First-principles data

clean (100) surface of MgO, surface Mg atom (bonded to 5 O, and to N of the adsorbate; level with the adsorbate-free surface's top heavy atom) beside reacted trisilylamine (rearranged), coverage = 0.71/nm2 / r2SCAN+rVV10 (remark: other products may be lower) / Mg-O bond length (min) 1.98 Å / largest bond length d(Mg–O) 2.40 Å / distance from surface Mg to the bonded N atom of the adsorbate 2.15 Å